Simulation summary

compound  symmetry  system  method  work function φ [eV]
Ni₃Rh₂CdGa₄Pb (001) surface  P4/nmm  treated as non-magnetic  r2SCAN meta-GGA  4.06
intermetallic CoPt₂Zn (221) surface  P4/mmm  -  r2SCAN meta-GGA  4.69
YTaN2  Pnma  (102) surface  r2SCAN meta-GGA  2.50
Nb₂TeBr₃ (001) surface  P1̄  -  r2SCAN+D4  4.12
intermetallic Ti₂VW (210) surface  Fm3̄m  -  r2SCAN+rVV10  3.89
HoNi2B2  C2/c  (110) surface, no spin  r2SCAN meta-GGA  2.80
hafnium germanide Hf₃Ge  P4₂/n  (100) face  r2SCAN meta-GGA  3.62
zirconium niobium manganese germanide Zr₃Nb₂MnGe₃  Pmmn  (001) face  r2SCAN meta-GGA  3.16
titanium vanadium nitride TiVN₂  R3̄m  (101̄4) face  DFT (PBEsol)  3.38
tantalum tungsten carbide Ta₅W₄C₁₀  P1̄  (11̄4) face  r2SCAN meta-GGA  4.01
intermetallic Mg₂PtGa (0001) surface  P6₃/mmc  -  r2SCAN meta-GGA  3.03
titanium vanadium arsenide Ti₃V₂As₃  P6₃/mcm  (101̄2) face  r2SCAN+rVV10  4.21
PaV2Si2C  P4/mmm  (101) surface  DFT (PBEsol)  4.32
Hf3BN  P21/m  (101) surface  r2SCAN meta-GGA  3.55
intermetallic NaHfPd₆ (101) surface  P4/mmm  -  r2SCAN meta-GGA  4.00
tantalum niobium telluride Ta₄Nb₃Te₁₄  Ama2  (100) face  r2SCAN+rVV10  5.12